crystal & space group & system & functional & result \\
\hline
cubic zinc telluride (ZnTe) & F-43m & substitutional W on the Zn site & DD-RSH-CAM & nearest-neighbor W-Te distance (charge state +2) 2.63 Å; magnitude of the W displacement from its lattice site for defect charge +2 0.08 Å; nearest-neighbor W-Te distance (charge state +1) 2.66 Å; magnitude of the W displacement from its lattice site for defect charge +1 0.12 Å; nearest-neighbor W-Te distance (charge state 0) 2.69 Å; magnitude of the W displacement from its lattice site for defect charge 0 0.03 Å \\
t-tellurium & - & interstitial W & HSE06 & nearest-neighbor W-Te distance (charge state +3) 2.60 Å; nearest-neighbor W-Te distance (charge state +1) 2.64 Å; nearest-neighbor W-Te distance (charge state 0) 2.64 Å; nearest-neighbor W-Te distance (charge state -2) 2.59 Å \\